| crystal | symmetry | system | method | result |
|---|---|---|---|---|
| wurtzite AlN | P63mc | C on N's site next to Ca on Al's site, charge -1, spin 1/2, about C3v symmetry | r2SCAN on HSE06 geometries | combined contribution of all aluminum atoms to the net spin magnetisation 0.04 electrons; combined contribution of all carbon atoms to the net spin magnetisation 0.71 electrons; combined contribution of all calcium atoms to the net spin magnetisation 0.09 electrons; combined contribution of all nitrogen atoms to the net spin magnetisation 0.17 electrons |
| alpha-Al2O3 | R-3c | Hf dopant on an Al site neighboring a F dopant on an O site, -1 charge state, S = 1/2, symmetry close to C1 | DD-PBE0 on HSE06 geometries | combined contribution of all aluminum atoms to the net spin magnetisation 0.20 electrons; combined contribution of all fluorine atoms to the net spin magnetisation 0.07 electrons; combined contribution of all hafnium atoms to the net spin magnetisation 0.51 electrons; combined contribution of all oxygen atoms to the net spin magnetisation 0.22 electrons |